Computed values

hydroxylated α-cristobalite SiO2(101) (4.9 single silanols/nm²), reaction OH* + aniline → NHPh* + H2O, A = 1.63 nm², P = 10 Pa
functional: transition-state theory on r2SCAN+rVV10
remark: this method missed its lab check on sticking probabilities
log10 of the net rate per site in s⁻¹ at 150 °C, for this reaction in the absence of competing ones: -11.9
log10 of the net rate per site in s⁻¹ at 250 °C, for this reaction in the absence of competing ones: -9.9
log10 of the net rate per site in s⁻¹ at 350 °C, for this reaction in the absence of competing ones: -8.5
log10 of the net rate per site in s⁻¹ at 450 °C, for this reaction in the absence of competing ones: -7.5